DFT results

r2SCAN meta-GGA gives the point defect Be_Si in orthorhombic silicon(IV) selenide (1-in-12 replacement) (remark: doubtful: it includes the strain energy of another functional's geometry) a substitution energy E_sub of 1.82 eV. HSE06 hybrid DFT predicts that the (110) surface of TaNb3Ru4 (space group P4/mmm) (10.7 Å film) has a calculated bandgap of 0.00 eV. DFT-LDA gives the (100) surface of Ga3PAs2 (space group C2) (5.9 Å film) (remark: doubtful: it includes the strain energy of another functional's geometry) a surface energy σ of 0.92 J m⁻². rev-vdW-DF2 predicts that a sheet of PH4Br (space group P4/nmm) (3 layers) has an electron affinity (EA) of 3.85 eV.